Simulation summary

We ran HSE06 hybrid DFT on Ba6Zn3InGe4 [C2] (remark: doubtful: it includes the strain energy of another functional's geometry) and found that its formation enthalpy is -0.50 eV/atom.
When ordered Al1.5Ga0.5Te5 [P1] is calculated with PET-OMAD-S+D3(BJ) (machine-learned potential), the formation enthalpy is -0.22 eV/atom.
When Hg2MgSTeSe [Cm] is calculated with DFT-LDA (remark: doubtful: it includes the strain energy of another functional's geometry), the formation enthalpy is -0.56 eV/atom.
When Ta3W2Mo2 [P-1] is calculated with PET-MAD-S 1.6 (machine-learned potential), the formation enthalpy is -0.07 eV/atom.
We ran HSE06 hybrid DFT on scandium orthoaluminate perovskite [Pnma] and found that its formation enthalpy is -3.43 eV/atom.
We ran HSE06 hybrid DFT on Zn3Ta2O8 [C2/c] (remark: doubtful: it includes the strain energy of another functional's geometry) and found that its formation enthalpy is -2.32 eV/atom.
We ran r2SCAN+rVV10 on Pb3SnIn2Fe6 [Imm2] (remark: not the ground state; doubtful: it includes the strain energy of another functional's geometry) and found that its formation enthalpy is 0.21 eV/atom.
We ran rVV10 on a two-dimensional structure of TiS5 [Cmcm] (layer count 1) and found that its formation enthalpy is -0.65 eV/atom.
When Mn3FeB3C [Pm] is calculated with GGA-PBEsol, the formation enthalpy is -0.33 eV/atom.
When ordered RbO2I0.5Cl0.5 [C2/m] is calculated with r2SCAN meta-GGA (remark: doubtful: two programs disagree under PBEsol), the formation enthalpy is -0.88 eV/atom.
When CdPb2SeTe2 [P3m1] is calculated with BLYP (remark: doubtful: it includes the strain energy of another functional's geometry), the formation enthalpy is -0.40 eV/atom.
When Cu2Nb [I4/mmm] is calculated with r2SCAN-L (remark: doubtful: it includes the strain energy of another functional's geometry), the formation enthalpy is 0.07 eV/atom.
We ran r2SCAN+SOC on CaBa5 [P4/mmm] (remark: doubtful: it includes the strain energy of another functional's geometry) and found that its formation enthalpy is 0.02 eV/atom.
When La2Pd4ZnHg3 [C222] is calculated with MACE-MPA-0 (machine-learned potential), the formation enthalpy is -0.52 eV/atom.
We ran r2SCAN+D3(BJ) on MoTaSe4 [Pmma] and found that its formation enthalpy is -0.83 eV/atom.
When Mg2CdN2 [I4/mmm] is calculated with r2SCAN meta-GGA, the formation enthalpy is -0.41 eV/atom.
When Li9Si2Ge [Immm] is calculated with DFT-LDA, the formation enthalpy is -0.31 eV/atom.
When Hg6SeSTe4 [Cm] is calculated with AM05, the formation enthalpy is -0.23 eV/atom.
When ordered Cd0.5Zn0.5GeO3 [C2/c] is calculated with BEEF-vdW (remark: doubtful: it includes the strain energy of another functional's geometry), the formation enthalpy is -1.53 eV/atom.
We ran r2SCAN+SOC on TiNbAu [P4/nmm] (remark: doubtful: it includes the strain energy of another functional's geometry) and found that its formation enthalpy is -0.34 eV/atom.
When Zn2Pd8As [Immm] is calculated with GGA-PBEsol, the formation enthalpy is -0.34 eV/atom.
We ran PET-MAD-S 1.6 (machine-learned potential) on BeZnSi2As4 [I-4] and found that its formation enthalpy is -0.29 eV/atom.
When AlCuNi [Cmcm] is calculated with SevenNet-l3i5 (machine-learned potential) (remark: doubtful: it relaxed to a cell whose proportions differ from the given one's by over 8%), the formation enthalpy is -0.44 eV/atom.
When BiSb3S3Te3 [Pm] is calculated with r2SCAN+D3(BJ), the formation enthalpy is -0.23 eV/atom.
When Al3Ru4Mo [I4/mmm] is calculated with MACE-MPA-0 (machine-learned potential), the formation enthalpy is -0.55 eV/atom.
We ran r2SCAN meta-GGA on RhBaSbO6 [P312] and found that its formation enthalpy is -1.67 eV/atom.
When Ge8SSe7 [Pm] is calculated with rVV10, the formation enthalpy is -0.28 eV/atom.
We ran r2SCAN+SOC on Pb2CaTe3 [P-3m1] (remark: doubtful: it includes the strain energy of another functional's geometry) and found that its formation enthalpy is -0.89 eV/atom.
When Ni2Mn [I41/amd] is calculated with HSE06 hybrid DFT (remark: doubtful: it includes the strain energy of another functional's geometry), the formation enthalpy is -0.16 eV/atom.
When Mg2Zn8Se2TeS7 [Pm] is calculated with SevenNet-l3i5 (machine-learned potential), the formation enthalpy is -0.85 eV/atom.
When orthorhombic YFeO3 [Pnma] is calculated with MS-B86bl (remark: doubtful: it includes the strain energy of another functional's geometry), the formation enthalpy is -2.33 eV/atom.
When AuNiY [P21/c] is calculated with GGA-PBEsol, the formation enthalpy is -0.62 eV/atom.